First-principles data

When cubic Ca₂RbCsH₆ (space group Fm-3m) is calculated with RPA@r2SCAN, the RbCaH₃–CsCaH₃ mixing energy (Pm-3m endmembers as reference) is 1.947 meV atom⁻¹.